1. native cobalt oxide, modelled as wurtzite CoO(0001) with 5.7 bridging OH/nm², reaction [C4H9O3P]* + Hf(NMe2)4 → NMe2* + [C4H9O3P]Hf(NMe2)3* (Hf(NMe2)4 = tetrakis(dimethylamido)hafnium) at a full inhibitor layer of butylphosphonic acid (bound by BuPO3H2 → PC4H10O3* + H*; 2.8 per nm²), less one molecule per cell,, 1.40 nm² periodic slab model: HSE06-D3(BJ)//r²SCAN+rVV10 (remark: not checked against measurements; from a constrained structure, not a true saddle) transition-state energy relative to the separated reactants 0.13 eV
2. bare W(110), reaction C11H26NSi* + H2O → C11H27NOSi + H* at a full inhibitor layer of (dimethylamino)dimethyl(octyl)silane (bound by SiMe2(nOct)(NMe2) → SiC11H26N* + CH3*; 1.3 per nm²), 1.48 nm² cell: optB88-vdW//r²SCAN+rVV10 (remark: r2SCAN+rVV10 missed its lab check on layers' densities and losses; crowded by its periodic images; the reference surface relaxed to a lower form) transition-state energy relative to the separated reactants 1.15 eV
3. OH-terminated amorphous HfO2 (6.7 OH nm⁻²), reaction O-H* + HfCl4 → O-HfCl3* + HCl at a full inhibitor layer of methanethiol (bound by MeSH + OH* → CH3S* + H2O; 3.3 per nm²), 1.19 nm² periodic slab model: HSE06-D3(BJ)//r²SCAN+rVV10 (remark: not checked against measurements; one patch of a glass that a learned potential made) transition-state energy relative to the separated reactants -1.31 eV, activation energy from the adsorbed state 0.47 eV, ΔETS, inhibited minus uninhibited surface, each at its best site 0.46 eV, reaction energy before product desorption, relative to the separated reactants -1.81 eV, E(separated products) − E(separated reactants) -1.32 eV
4. Ru(0001) (clean surface), reaction Ru(EtCp)2 → C14H17Ru* + H* (by C-H scission; Ru(EtCp)2 = bis(ethylcyclopentadienyl)ruthenium) at a full inhibitor layer of (tert-butyl)(dimethylamino)dimethylsilane (bound by SiMe2(tBu)(NMe2) → SiC8H20N* + ½ H2; 1.9 per nm²), less one molecule per cell,, 1.57 nm² periodic slab model: r²SCAN+rVV10 (remark: not checked against measurements; an unconfirmed saddle; the inhibitors move aside, over an unknown barrier) transition-state energy relative to the separated reactants -1.42 eV, activation energy from the adsorbed state 0.35 eV, ΔETS, inhibited minus uninhibited surface, each at its best site 0.87 eV